First-principles data

ScHfPt4Ga2 [P-6m2, no. 187] by r²SCAN → interband ε2 at 0.5 eV 58, interband ε2 at 0.75 eV 38, interband ε2 at 1 eV 18, interband ε2 at 1.25 eV 13, interband ε2 at 1.5 eV 15, interband ε2 at 2 eV 14
C8H6O4 [P2_1/c, no. 14] by r2SCAN+rVV10 → conduction-band effective mass 2.50 m₀
Hf6InSn [P4/mmm] by r²SCAN (remark: metallic, and in good metals electrons carry most of the heat) → Pugh's ductility index (B/G) 1.98, longitudinal speed of sound 3.87 km s⁻¹, transverse wave speed cT 2.13 km s⁻¹, average sound speed v_avg 2.37 km s⁻¹, Debye temperature (ΘD) 254 K, minimum phonon thermal conductivity 0.58 W/m-K
SrMnOSe [P2_1/m, no. 11] by r²SCAN → mean Bader charge on strontium atoms 1.58 e, mean Bader charge on manganese atoms 1.12 e, mean Bader charge on oxygen atoms -1.41 e, mean Bader charge on selenium atoms -1.28 e
CaBeB2O5 [P2_1/c, no. 14] by r²SCAN → compression modulus 70 GPa
Rb2AmBr6 [C2/m, no. 12] by r2SCAN+rVV10 → magnetic moment per atom 0.56 μB/atom
Mg2Cu3Au4 [C2/m, no. 12] by r²SCAN → Mg-site Vzz 0.64 ×10²¹ V/m², electric field gradient asymmetry η at the magnesium nucleus 0.15, modulus of the magnesium nuclear quadrupole coupling e²Qq/h 3.08 MHz, position of the highest-frequency peak in the magnesium NQR spectrum 0.921 MHz
Pt2InBi [P-6m2, no. 187] by r²SCAN → shear modulus of elasticity 39.8 GPa, tensile modulus 108 GPa, Poisson's ratio (μ) 0.36, ρ_calc 13.8 g/cm3, bulk modulus (K) 125 GPa, universal anisotropic index 1.3
Y3MnIn3Ge2 [P-62m] by r²SCAN → 4d orbital population per Y atom (occupied states) 2.1, occupied Y 4d band center relative to the Fermi level -2.44 eV, 3d orbital population per Mn atom (occupied states) 5.6, occupied Mn 3d band center relative to the Fermi level -2.99 eV, 5s orbital population per In atom (occupied states) 1.1, occupied In 5s band center relative to the Fermi level -6.25 eV
Zr2FeRu [P4/mmm] by r²SCAN → plasma frequency 3.83 eV, RMS Fermi velocity 5.27 ×10⁵ m/s, interconnect figure of merit ρλ 19.1 ×10⁻¹⁶ Ω m², ωp,min 3.30 eV, maximum plasma energy ħω_p 4.07 eV, ρλ along the most favorable axis 16.5 ×10⁻¹⁶ Ω m²
Ni3Co3Te8 [R-3m, no. 166] by r²SCAN → elastic constant C11 141 GPa, elastic constant C12 59.9 GPa, elastic constant C13 66.4 GPa, elastic constant C33 137 GPa, elastic constant C44 41.1 GPa, elastic constant C14 -4.5 GPa
Mg2Mn3VS8 [C2/m, no. 12] by r²SCAN → mean Bader basin volume V_Bader of Mg 6.5 Å3, mean Bader basin volume V_Bader of Mn 10.3 Å3, mean Bader basin volume V_Bader of V 9.7 Å3, mean Bader basin volume V_Bader of S 27.3 Å3